First-principles data

PET-OMAD-S (machine-learned potential) predicts that an atomically thin sheet of Pt₃S₂Se₄ has a ΔE_f of -0.4 eV per atom. DFT (r2SCAN) predicts that IrPtSi2 in P21/m (remark: doubtful: it includes the strain energy of another functional's geometry) has a ΔE_f of -0.8 eV per atom.